DFT results

Within TPSS, iron sesquisulfide (Fe$_2$S$_3$) (space group R$\bar{3}$c, #167) (remark: doubtful: it includes the strain energy of another functional's geometry) is found to have an E$_f$ of -0.39 eV/atom.

Hf$_4$CO (space group I4$_1$md, #109) was studied in r2SCAN meta-GGA, where its atomic volume equals 15.7 Å3/atom.